formula  space group  system  method  remark  result
Ag2Cu2Al3  R3m  neutral Al vacancy (next to 6 Al and 6 Cu), 28-atom cell, from the pure elements  r2SCAN  -  formation enthalpy 1.6 eV
(100)-oriented KHBr₂ surface  I4/mcm  7.3 Å thick layer  LDA  -  VBM depth below vacuum 7.1 eV
cubic Hf₃N₄  I4̄3d  Mo_Hf defect, 1/12 substitution  HSE06  -  calculated HOMO-LUMO gap 0.763 eV
In₃GaPAs₃  P3m1  -  HSE06  -  formation energy per atom -0.4 eV/atom
Ba₂MgAu₆Al  R3̄m  -  PBEsol  -  length of lattice vector a 6.858 Å; c 18.03 Å
(101̄0)-oriented La₂Cu₃Si surface  P6₃/mmc  9.5 Å thick layer  r2SCAN  -  E_surf 1.0 J/m^2
K2NiF4-type Ba₂SnO₄  -  -  revPBE0  -  calculated maximum bandgap in the neighbourhood of the Fermi energy 5.061 eV; calculated HOMO-LUMO gap 5.061 eV
(100)-oriented TiV₅ surface  Cmmm  8.6 Å thick layer  LDA  doubtful: it includes the strain energy of another functional's geometry  E_surf 2.4 J/m^2